First-principles data

PBE0-D3(BJ) run on gas-phase reaction RuCpH(CO)2 → RuCpH(CO) + CO finished: d(Ru-C) to the leaving ligand in the reactant = 1.856 Å, total Mayer-Wiberg bond order to the leaving ligand = 1.08, relaxed bond stiffness (inverse compliance) of the bond being cleaved = 353 N/m, Bader charge of the leaving ligand in the reactant = -0.18 e, bond snapping energy (electronic, unrelaxed fragments) = 283 kJ mol⁻¹
PBE0-D3(BJ) run on gas-phase reaction RuCpEt(CO)2 → RuCpEt(CO) + CO finished: d(Ru-C) to the leaving ligand in the reactant = 1.851 Å, total Mayer-Wiberg bond order to the leaving ligand = 1.09, relaxed bond stiffness (inverse compliance) of the bond being cleaved = 351 N/m, Bader charge of the leaving ligand in the reactant = -0.18 e, bond snapping energy (electronic, unrelaxed fragments) = 271 kJ mol⁻¹